PBEsol on r²SCAN geometries gives the mean line of the regular N atoms inside the electrode in a stack of TiN(001)–amorphous SiO2–TiN(001) junction with O added at an areal density of 1.7 nm⁻² (remark: one small model of the interface) a σ of the initial-state N 1s core-level shifts over atoms of 0.04 eV.

PBEsol on r²SCAN geometries gives the mean line of the regular N atoms inside the electrode in a stack of TiN(001)/amorphous Al2O3/TiN(001) (remark: one small model of the interface; the stack has a lower, rebuilt form) a σ of the initial-state N 1s core-level shifts over atoms of 0.02 eV.